DFT (r2SCAN) run on Ti4Ta4CrMo in P-1 finished: mean distance from Cr to its 8 nearest neighbours = 2.652 Å
TASK run on KNaIn2I3Br in Pm finished: hole mass (harmonic mean over directions) = 1.126 m_e
PBEsol+DMFT run on B2 RhAl in Pm-3m, +2% biaxial strain in the (111) plane finished: largest lasting moment of a d shell in the paramagnet = 0.022 μB, largest instantaneous moment of a d shell = 1.126 μB, mass enhancement of the quasiparticles = 1.076
DFT (r2SCAN) run on orthorhombic potassium cyanide in Pmmn finished: calculated smallest direct gap = 5.922 eV
PET-MAD-S 1.6 (machine-learned potential) run on MgTi2O4 in Fd-3m finished: lowest optical phonon at the zone centre (negative if imaginary) = 145.2 cm⁻¹
hybrid DFT (HSE06) run on KB3S5 in P1, +2.4% [010] uniaxial strain finished: mean transverse strain = -0.407 %
hybrid DFT (HSE06) run on W2Nb in Cmmm, constrained to the W2Re lattice finished: density of states within about 0.2 eV of the Fermi level = 0.346 states/eV per atom
hybrid DFT (HSE06) run on Nb2MoPt in Fm-3m finished: lowest optical phonon at the zone centre (negative if imaginary) = 108.5 cm⁻¹